{"compound": "Br1 Cl3 Cs4", "space_group": "I4/mmm, tetragonal", "method": "MACE-MPA-0 (machine-learned potential)", "volume [Å³/atom]": 45.2}